Computed values

According to harmonic transition-state theory on optB88-vdW//rev-vdW-DF2, the reaction AlCpI* → AlI* + (Cp)* on Al/Ir-terminated IrAl(110) (remark: the same calculation in rev-vdW-DF2 missed its lab check on barriers; DFT didn't follow the whole path) has a log10 of the rate constant of the forward reaction in s⁻¹ at 200 °C of 5.8, a log10 of the rate constant of the forward reaction in s⁻¹ at 300 °C of 7.3, a log10 of the rate constant of the forward reaction in s⁻¹ at 400 °C of 8.4 and a log10 of the reverse rate constant in s⁻¹ at 300 °C, per site at unit coverages of 7.8.
According to harmonic transition-state theory on RPBE//rev-vdW-DF2, the reaction RuO(dmbd)* → RuO* + dmbd* on Ru(0001) (dmbd: 2,3-dimethylbutadiene) (remark: the barrier may be too low, as DFT didn't follow the whole path; DFT didn't follow the whole path; an earlier saddle may be higher) has a log10 of the rate constant of the forward reaction in s⁻¹ at 200 °C of -2.8, a log10 of the rate constant of the forward reaction in s⁻¹ at 300 °C of -0.3, a log10 of the rate constant of the forward reaction in s⁻¹ at 400 °C of 1.4 and a log10 of the reverse rate constant in s⁻¹ at 300 °C, per site at unit coverages of 0.0.
According to harmonic transition-state theory on rev-vdW-DF2, the surface reaction RhCl2(ads) + H(ads) → RhCl(ads) + HCl(ads) on Al/Rh-terminated RhAl(110) (remark: this method missed its lab check on barriers; only an estimate, as no saddle converged) has a log₁₀(k_1/s⁻¹), forward step, per site with θ = 1 for each adsorbed reactant, T = 200 °C of -4.4, a log₁₀(k_1/s⁻¹), forward step, per site with θ = 1 for each adsorbed reactant, T = 300 °C of -1.1, a log₁₀(k_1/s⁻¹), forward step, per site with θ = 1 for each adsorbed reactant, T = 400 °C of 1.2 and a log10 of the reverse rate constant in s⁻¹ at 300 °C, per site at unit coverages of 12.2.
At the harmonic transition-state theory on r²SCAN+rVV10//rev-vdW-DF2 level, the surface reaction CC(O)CHC(C)O_ads → CC(O)CHCO_ads + C_ads over Mo(111) (remark: the same calculation in rev-vdW-DF2 missed its lab check on barriers) shows a log10 of the rate constant of the forward reaction in s⁻¹ at 200 °C of 3.8, a log10 of the rate constant of the forward reaction in s⁻¹ at 300 °C of 5.5, a log10 of the rate constant of the forward reaction in s⁻¹ at 400 °C of 6.7 and a log10 of the reverse rate constant in s⁻¹ at 300 °C, per site at unit coverages of 3.3.
At the harmonic transition-state theory on RPBE//rev-vdW-DF2 level, cyclo[C(O)CCCHCHCHCHCH]* → CCCHCHCHCHCHCO* on Cu(111) (remark: a lower path, on which other bonds change too, may exist) shows a log10 of the rate constant of the forward reaction in s⁻¹ at 200 °C of -5.0, a log10 of the rate constant of the forward reaction in s⁻¹ at 300 °C of -1.8, a log10 of the rate constant of the forward reaction in s⁻¹ at 400 °C of 0.4 and a common logarithm of the rate constant of the back reaction in s⁻¹ at 300 °C of 2.1.
At the harmonic transition-state theory on rev-vdW-DF2 level, the reaction Ni(EtCp)2* → Ni(cyclo[C(CHCH3)CHCHCHCH])(EtCp)* + H* on Al/Ni-terminated NiAl(110) precovered with 12.2 Al per nm² (1.64 nm² cell) (remark: this method missed its lab check on clean surfaces' barriers; may be too fast, as any rise to the separated fragments isn't counted) shows a log10 of the rate constant of the forward reaction in s⁻¹ at 200 °C of 2.4, a log10 of the rate constant of the forward reaction in s⁻¹ at 300 °C of 4.2, a log10 of the rate constant of the forward reaction in s⁻¹ at 400 °C of 5.6 and a log10 of the reactive sticking coefficient at 300 °C of -2.0.
According to harmonic transition-state theory on r²SCAN+rVV10//rev-vdW-DF2, the β-Mo2N(001) surface reaction MoO(NH2)Cl(ad) + H(ad) → MoO(NH2)(ad) + HCl(ad) (Mo/N termination) (remark: the same calculation in rev-vdW-DF2 missed its lab check on barriers; only an estimate, as no saddle converged) has a log₁₀(k_1/s⁻¹), forward step, per site with θ = 1 for each adsorbed reactant, T = 200 °C of -25.3, a log₁₀(k_1/s⁻¹), forward step, per site with θ = 1 for each adsorbed reactant, T = 300 °C of -18.5, a log₁₀(k_1/s⁻¹), forward step, per site with θ = 1 for each adsorbed reactant, T = 400 °C of -13.7 and a log10 of the reverse rate constant in s⁻¹ at 300 °C, per site at unit coverages of -2.7.
According to harmonic transition-state theory on RPBE//rev-vdW-DF2, the SiH2N(CH3)2* → N(CH3)2* + SiH2* step on the Ni-terminated (100) facet of δ-Ni2Si, indexed with b < a < c has a log10 of the rate constant of the forward reaction in s⁻¹ at 200 °C of -3.2, a log10 of the rate constant of the forward reaction in s⁻¹ at 300 °C of -0.5, a log10 of the rate constant of the forward reaction in s⁻¹ at 400 °C of 1.5 and a log10 of the reverse rate constant in s⁻¹ at 300 °C, per site at unit coverages of 6.8.
At the harmonic transition-state theory on optB88-vdW//rev-vdW-DF2 level, the surface reaction AlH(CH3)2(a) → Al(CH3)2(a) + H(a) on the Al termination of θ-CuAl2(001) in the presence of preadsorbed Cu (21.9 atoms per nm²) (slab cell with a surface area of 1.46 nm²) (remark: the same calculation in rev-vdW-DF2 missed its lab check on clean surfaces' barriers; the surface itself rearranges; the layer rearranges into a lower form than its reference; it may split as it lands; the layer has a lower arrangement that the search missed; the barrier may be too high, as the path starts above the reactants' lowest state; counts from the reactant's rearranged layer; the layer is metastable) shows a log10 of the rate constant of the forward reaction in s⁻¹ at 200 °C of 1.1, a log10 of the rate constant of the forward reaction in s⁻¹ at 300 °C of 3.3 and a log10 of the rate constant of the forward reaction in s⁻¹ at 400 °C of 5.0.
At the harmonic transition-state theory on RPBE//rev-vdW-DF2 level, the decomposition of surface-bound Al(CH3)Cl to surface-bound Al(CH3) and chlorine adatom on Rh(211) shows a log10 of the rate constant of the forward reaction in s⁻¹ at 200 °C of 10.9, a log10 of the rate constant of the forward reaction in s⁻¹ at 300 °C of 11.2, a log10 of the rate constant of the forward reaction in s⁻¹ at 400 °C of 11.4 and a log10 of the reverse rate constant in s⁻¹ at 300 °C, per site at unit coverages of 4.4.
At the harmonic transition-state theory on r²SCAN+rVV10//rev-vdW-DF2 level, the reaction Ti(N(CH3)2)2(NH2)(Cp)* + H* → Ti(N(CH3)2)(NH2)(Cp)* + HN(CH3)2* on N/Ti-terminated TiN(100) (remark: the same calculation in rev-vdW-DF2 missed its lab check on barriers) shows a log₁₀(k_1/s⁻¹), forward step, per site with θ = 1 for each adsorbed reactant, T = 200 °C of -0.1, a log₁₀(k_1/s⁻¹), forward step, per site with θ = 1 for each adsorbed reactant, T = 300 °C of 2.3, a log₁₀(k_1/s⁻¹), forward step, per site with θ = 1 for each adsorbed reactant, T = 400 °C of 4.0 and a log10 of the reverse rate constant in s⁻¹ at 300 °C, per site at unit coverages of -6.0.
According to harmonic transition-state theory on optB88-vdW//rev-vdW-DF2, the reaction COH* → OH* + C* on Sc/Si-terminated ScSi(010) (axes c < a < b) (remark: the same calculation in rev-vdW-DF2 missed its lab check on barriers; the program warned about an electronic state; no saddle, as the path falls straight to the products) has a log10 of the rate constant of the forward reaction in s⁻¹ at 200 °C of 12.3, a log10 of the rate constant of the forward reaction in s⁻¹ at 300 °C of 12.3 and a log10 of the rate constant of the forward reaction in s⁻¹ at 400 °C of 12.4.
According to harmonic transition-state theory on RPBE//rev-vdW-DF2, the reaction Ir(acac)(CO)2* + O* → Ir(CH3C(O)CC(CH3)O)(CO)2* + OH* on Ir(111) (acac: acetylacetonate) has a log₁₀(k_1/s⁻¹), forward step, per site with θ = 1 for each adsorbed reactant, T = 200 °C of -8.9, a log₁₀(k_1/s⁻¹), forward step, per site with θ = 1 for each adsorbed reactant, T = 300 °C of -5.3, a log₁₀(k_1/s⁻¹), forward step, per site with θ = 1 for each adsorbed reactant, T = 400 °C of -2.7 and a log10 of the reverse rate constant in s⁻¹ at 300 °C, per site at unit coverages of -0.3.
According to harmonic transition-state theory on rev-vdW-DF2, the loss of one Cl atom from adsorbed SiHCl2 to the Ni/Si-terminated NiSi(111) surface, leaving SiHCl* and Cl* (remark: this method missed its lab check on barriers) has a log10 of the rate constant of the forward reaction in s⁻¹ at 200 °C of 9.9, a log10 of the rate constant of the forward reaction in s⁻¹ at 300 °C of 10.4, a log10 of the rate constant of the forward reaction in s⁻¹ at 400 °C of 10.8 and a log10 of the reverse rate constant in s⁻¹ at 300 °C, per site at unit coverages of 5.5.
According to harmonic transition-state theory on r²SCAN+rVV10//rev-vdW-DF2, the reaction SiH2F2* → SiH2F* + F* on Si-terminated NiSi2(111) (remark: the same calculation in rev-vdW-DF2 missed its lab check on barriers) has a log10 of the rate constant of the forward reaction in s⁻¹ at 200 °C of 1.6, a log10 of the rate constant of the forward reaction in s⁻¹ at 300 °C of 3.3, a log10 of the rate constant of the forward reaction in s⁻¹ at 400 °C of 4.5, a log10 of the reverse rate constant in s⁻¹ at 300 °C, per site at unit coverages of -2.4 and a log10 of the reactive sticking coefficient at 300 °C of -10.0.
According to harmonic transition-state theory on RPBE//rev-vdW-DF2, the reaction ScBr* → Sc* + Br* on Al/Sc-terminated Al3Sc(111) precovered with 12.1 N per nm² (slab cell with a surface area of 1.16 nm²) (remark: the surface itself rearranges; the layer rearranges into a higher form than its reference, and a lower one may exist; the layer has a lower arrangement that the search missed; the barrier may be too high, as the path starts above the reactants' lowest state; the saddle has no imaginary mode on a rigid slab; may include a further rebuilding of the surface) has a log10 of the rate constant of the forward reaction in s⁻¹ at 200 °C of 0.2, a log10 of the rate constant of the forward reaction in s⁻¹ at 300 °C of 2.3 and a log10 of the rate constant of the forward reaction in s⁻¹ at 400 °C of 3.8.